Simulation summary

formula; space group; system; functional; result
Ru2GeSi; P21; +2.4% biaxial strain in the (010) plane, other dimensions held; r2SCAN; "elastic strain energy 19.59 meV atom⁻¹; ⟨σ∥⟩ (tension positive) 9.150 GPa"
Nb5V2; I4/mmm; -1.2% biaxial strain in the (001) plane; SevenNet-l3i5 (machine-learned potential); "elastic strain energy 2.197 meV atom⁻¹; ⟨σ∥⟩ (tension positive) -1.734 GPa"
orthorhombic Ni5Ag3; Fmmm; ε = -3.6% along [100], all other strain components zero; EAM (force field); "elastic strain energy 10.58 meV atom⁻¹; stress along the uniaxial loading direction (positive for tension) -7.272 GPa"
monoclinic Cu2InAlO4; P2/m; +1% biaxial strain in (100), no Poisson relaxation; r2SCAN; "elastic strain energy 2.585 meV atom⁻¹; ⟨σ∥⟩ (tension positive) 3.873 GPa"
InGaP2; P3m1; +1.5% biaxial strain in the (0001) plane; MACE-MPA-0 (machine-learned potential); "elastic strain energy 4.586 meV atom⁻¹; ⟨σ∥⟩ (tension positive) 2.009 GPa"
cubic In7Te; Fm-3m; uniaxial strain ∥ [111]: -0.8%; HSE06; "elastic strain energy 0.008 meV atom⁻¹; stress along the uniaxial loading direction (positive for tension) -0.175 GPa"
monoclinic Ga2AlB2As5; Cm; +1% biaxial strain in (010), no Poisson relaxation; MACE-MPA-0 (machine-learned potential); "elastic strain energy 2.222 meV atom⁻¹; ⟨σ∥⟩ (tension positive) 1.783 GPa"
tetragonal HfTiO4; P-42_1m; +1.6% isotropic strain within the (001) plane; PBEsol; "elastic strain energy 6.077 meV atom⁻¹; ⟨σ∥⟩ (tension positive) 5.566 GPa"
tetragonal BaSr3Zr4O12; P-42m; +1% biaxial strain in (001), no Poisson relaxation; PBEsol; "elastic strain energy 2.767 meV atom⁻¹; ⟨σ∥⟩ (tension positive) 3.258 GPa"
orthorhombic Ti2Ni3; Cmcm; uniaxial strain ∥ [100]: +2%; MACE-MPA-0 (machine-learned potential); "elastic strain energy 2.190 meV atom⁻¹; stress along the uniaxial loading direction (positive for tension) 2.660 GPa"
α-PbO2-type GeO2; -; -3% biaxial strain in (010), no Poisson relaxation; SevenNet-0 (machine-learned potential); "elastic strain energy 28.75 meV atom⁻¹; ⟨σ∥⟩ (tension positive) -17.24 GPa"
MgAg2SnSe4; I-42m; -1.5% biaxial strain in the (110) plane; r2SCAN; "elastic strain energy 2.851 meV atom⁻¹; ⟨σ∥⟩ (tension positive) -1.092 GPa"